{"compound": "VSn₄", "space_group": "Im-3m", "method": "r²SCAN", "electrons per atom (filled shells, V 3d)": 4.1, "band centre from the Fermi level (filled shells, V 3d) [eV]": -2.09, "electrons per atom (filled shells, Sn 5s)": 1.5, "band centre from the Fermi level (filled shells, Sn 5s) [eV]": -7.73, "electrons per atom (filled shells, Sn 5p)": 2.6, "band centre from the Fermi level (filled shells, Sn 5p) [eV]": -3.41}
{"compound": "MgTi₂Se₄", "space_group": "C2/m", "method": "r²SCAN", "electrons per atom (filled shells, Ti 3d)": 2.7, "band centre from the Fermi level (filled shells, Ti 3d) [eV]": -2.45, "electrons per atom (filled shells, Se 4p)": 4.8, "band centre from the Fermi level (filled shells, Se 4p) [eV]": -3.49}
{"compound": "Ti2PtGa", "space_group": "P4/mmm", "method": "r²SCAN", "electrons per atom (filled shells, Ga 4p)": 2.5, "band centre from the Fermi level (filled shells, Ga 4p) [eV]": -3.26}
{"compound": "BaPd2Al2", "space_group": "I4/mmm", "method": "r²SCAN", "electrons per atom (filled shells, Ba 5p)": 6.0, "band centre from the Fermi level (filled shells, Ba 5p) [eV]": -13.47, "electrons per atom (filled shells, Pd 4d)": 9.4, "band centre from the Fermi level (filled shells, Pd 4d) [eV]": -3.54, "electrons per atom (filled shells, Al 3p)": 2.1, "band centre from the Fermi level (filled shells, Al 3p) [eV]": -3.19}